First-principles data

Compound; Symmetry; System; Functional; Remark; Result; measured
InBP2; R3m, rhombohedral; (11-20) surface plane, 5.4 Å film; GGA-PBEsol; -; E_vac − E_VBM 4.30 eV; -
ordered Sn0.5Ge0.5O2; I41md, tetragonal; (110) surface plane, 9.2 Å film; HSE06@PBE; -; calculated E_g 3.38 eV; -
Ga2AlSb3; Imm2, orthorhombic; (100) surface plane, 8.8 Å film; HSEsol; -; CBM depth below vacuum 3.79 eV; -
ordered Ga0.5Al0.5N; Pmn21, orthorhombic; (100) surface plane, 7.9 Å film; GGA-PBE; -; E_vac − E_VBM 5.71 eV; -
NaAgO; F-43m; (110) surface, 6.0 Å film; r2SCAN meta-GGA; -; calculated E_g 0.62 eV; -
ordered Si1.5Ge0.5C; Imm2, orthorhombic; (100) surface plane, 7.8 Å film; GGA-PBEsol; -; E_vac − E_VBM 5.16 eV; -
Cu4Bi3SbS8; Pm, monoclinic; -; GGA-PBEsol; -; "harmonic mean of the directional hole effective masses 1.147 mₑ; mixing enthalpy with respect to Pnma CuBiS2 and Pnma CuSbS2 1.085 meV atom⁻¹"; -
ordered CuIn0.5Al0.5O2; P-3m1, trigonal; neutral antisite Cu on the In sublattice (Cu_In), 32-atom cell, from the pure elements; GGA-PBE; -; E_f 2.11 eV; -
ordered CdS0.5Se0.5; P3m1, trigonal; (11-20) surface plane, 6.4 Å film; PBEsol+D3(BJ); -; calculated E_g 1.81 eV; -
ordered Sn0.5Si0.5O2; Pnc2, orthorhombic; -; r2SCAN meta-GGA; doubtful: it includes the strain energy of another functional's geometry; mixing enthalpy with respect to Pbcn SnO2 and Pbcn SiO2 106.2 meV atom⁻¹; -
GaAs; -; -; GLLB-SC; -; calculated min. direct gap 0.474 eV; band gap = 1.43 eV (zincblende)
rutile-type OsO2; -; N-for-O substitution (N_O), 1 in 16; vdW-DF-C09; doubtful: it includes the strain energy of another functional's geometry; ΔE_sub 1.74 eV; -
ZnI2O6; P21, monoclinic; Si-for-I substitution (Si_I) (site 1 of 2), 12.5% Si; r2SCAN meta-GGA; -; "lattice parameter a 5.301 angstrom; b lattice parameter 5.133 angstrom; cell length c 9.425 angstrom; mean dopant–neighbour distance over the 3 closest atoms 1.617 angstrom; per-atom volume change ΔV/V_0 -3.450 %"; -
TaSiAs; P4/nmm, tetragonal; neutral Ta-site vacancy (V_Ta), 24-atom cell, from the pure elements; PET-OMat-S (machine-learned potential); -; E_f 3.73 eV; -
Al5InP2As3Sb; Cm; -; GGA-PBEsol; -; mixing enthalpy with respect to Cm In6P2As3Sb and Cm Al6P2As3Sb 13.60 meV atom⁻¹; -
4H-SiC; P63mc, hexagonal; Al-for-Si substitution (Al_Si) (site 2 of 2), 1 in 16; PBE+D3(BJ); doubtful: it includes the strain energy of another functional's geometry; ΔE_sub 1.82 eV; -